Simulation summary

SrTaO3 in Pnma
functional: r²SCAN
remark: without LO-TO splitting
highest optical phonon frequency at Γ: 765 cm-1

CsCu2Cl3 in Cmcm
functional: r2SCAN+rVV10
remark: has imaginary modes; without LO-TO splitting
highest optical phonon frequency at Γ: 284 cm-1

ordered ZnTe0.5Se0.5 in P3m1
functional: r2SCAN+rVV10
remark: without LO-TO splitting
highest optical phonon frequency at Γ: 214 cm-1

Ba3TiMo2O9 in C2
functional: r2SCAN+U
remark: without LO-TO splitting
highest optical phonon frequency at Γ: 734 cm-1

ReAlGe in I4mm
functional: r²SCAN
remark: without LO-TO splitting
highest optical phonon frequency at Γ: 397 cm-1

LiErO2 in P21/c
functional: r²SCAN
remark: without LO-TO splitting
highest optical phonon frequency at Γ: 657 cm-1

ordered In0.2Al0.8Sb in Imm2
functional: r2SCAN+rVV10
remark: without LO-TO splitting
highest optical phonon frequency at Γ: 325 cm-1

BiRuTe in P21/c
functional: r²SCAN
remark: without LO-TO splitting
highest optical phonon frequency at Γ: 244 cm-1

Mg2RhIrO6 in R3
functional: r²SCAN
remark: without LO-TO splitting
highest optical phonon frequency at Γ: 631 cm-1

Ga2Te2Se in Cc
functional: r2SCAN+rVV10
remark: without LO-TO splitting
highest optical phonon frequency at Γ: 273 cm-1

SiH in P-3m1
functional: r2SCAN+rVV10
remark: without LO-TO splitting
highest optical phonon frequency at Γ: 2188 cm-1

Ni2Sc2O7 in Fd-3m
functional: r2SCAN+U
remark: without LO-TO splitting
highest optical phonon frequency at Γ: 733 cm-1

Ge2Ta2O8(SO4) in Cc
functional: r²SCAN
remark: without LO-TO splitting
highest optical phonon frequency at Γ: 1232 cm-1

Na2Cu2TeO6 in C2/m
functional: r²SCAN
remark: without LO-TO splitting
highest optical phonon frequency at Γ: 687 cm-1

beta-SrAl2O4 in P63
functional: r²SCAN
remark: without LO-TO splitting
highest optical phonon frequency at Γ: 912 cm-1

Bi3Se4 in R-3m
functional: r2SCAN+rVV10
remark: without LO-TO splitting
highest optical phonon frequency at Γ: 159 cm-1